Computed values

| crystal | symmetry | system | theory | lowest optical phonon at the zone centre (negative if imaginary) [cm⁻¹] |
|---|---|---|---|---|
| RbCrF6 | R-3 | -3.6% biaxial strain in the (0001) plane | optPBE-vdW | 80.85 |
| Lu4Pd3PtBi4 | P-43m | - | r²SCAN | 75.20 |
| Zn5CdS5Se | P3m1 | - | PET-OMAD-S (machine-learned potential) | 33.24 |
| CaBaF2 | R-3m | -0.8% uniaxial strain along [11-20] | GGA-PBEsol | 105.8 |